ordered Mg0.25Zn0.25Hg0.5S (Cm) | PBEsol | theoretical smallest direct gap: 0.561 eV
CaPdF6 (Fm-3m), +3% biaxial strain in the (111) plane | vdW-DF-cx | theoretical smallest direct gap: 1.814 eV